We ran r2SCAN on Hf3TiO8 (P-1) and found that its Hf RMS displacement per axis at 298 K is 0.054 Å, its Ti RMS displacement per axis at 298 K is 0.065 Å and its O RMS displacement per axis at 298 K is 0.073 Å.

When RhBa2O3F (P4/nmm) (temperature: 300 K) is calculated with r2SCAN, the lattice contribution to the thermal conductivity along a within one grain of size 100 nm is 3.1 W/(m K), the lattice contribution to the thermal conductivity along b within one grain of size 100 nm is 3.1 W/(m K) and the κ_L ∥ c (within one 100 nm grain) is 0.88 W/(m K).